| Formula | Symmetry | Case | Functional | Result |
|---|---|---|---|---|
| Ag3Al4 | R3 | neutral Ag-on-Al antisite (site 1 of 2), 28-atom cell | r2SCAN+SOC | density of states within about 0.4 eV of the Fermi level 0.315 states/eV per atom |
| Pt3In2 | #194 | germanium replacing indium (site 1 of 3), 1 in 16 | HSE06 | density of states within about 0.4 eV of the Fermi level 0.170 states/eV per atom |
| Mg3Sc6O | #166 | neutral missing scandium atom (site 2 of 2), 40-atom cell | r2SCAN+rVV10 | density of states within about 0.4 eV of the Fermi level 1.152 states/eV per atom |
| SrGaBi | #62 | - | HISS+SOC | density of states within about 0.4 eV of the Fermi level 0.135 states/eV per atom |
| Ti2FeIr2PdAl2 | P-4m2 | neutral Ti-on-Ir antisite (14-fold site), 32-atom cell | PBEsol | density of states within about 0.4 eV of the Fermi level 0.568 states/eV per atom; spin polarisation near the Fermi level 11.68 %; net spin moment of the cell 3.964 μB; largest spin moment on one atom 1.241 μB |
| LaZnAl | #12 | - | r²SCAN | density of states within about 0.4 eV of the Fermi level 0.500 states/eV per atom; shear modulus (Hill average) 41.25 GPa; Young's modulus (Hill average) 99.31 GPa; Poisson's ratio (Hill average) 0.204; longitudinal speed of sound in a polycrystal 4.471 km/s; transverse speed of sound in a polycrystal 2.727 km/s |
| In4Ga3Te6Se | #2 | neutral native selenium interstitial, 28-atom cell | HSE06 | density of states within about 0.4 eV of the Fermi level 0.352 states/eV per atom |
| YGeS | #139 | silicon replacing germanium, 1 in 10 | AM05 | density of states within about 0.4 eV of the Fermi level 0.371 states/eV per atom |
| BaSrAl4 | #216 | - | HSE06 | density of states within about 0.4 eV of the Fermi level 0.431 states/eV per atom |
| VMo | #59 | tantalum replacing vanadium (next to 8 Mo and 6 V), 6.25% Ta | r2SCAN+D3(BJ)-ATM+SOC | density of states within about 0.4 eV of the Fermi level 0.820 states/eV per atom |
| TaW3Mo3N7 | #8 | chromium replacing molybdenum (site 1 of 3), 1 in 9 | PBEsol | density of states within about 0.4 eV of the Fermi level 0.469 states/eV per atom; spin polarisation near the Fermi level 4.77 %; net spin moment of the cell 2.286 μB; largest spin moment on one atom 1.856 μB |
| Ti3Nb3Ge4 | #5 | - | HSEsol | density of states within about 0.4 eV of the Fermi level 0.285 states/eV per atom |